DFT results

Formula  Space group  Theory  Remark  Magnetic moment per atom [μB/atom]
Tb2AuGe6  Amm2, No. 38  r2SCAN meta-GGA  4f moments left out  0.00
Rb2AgGaI6  P21/c, No. 14  r²SCAN+rVV10  -  0.00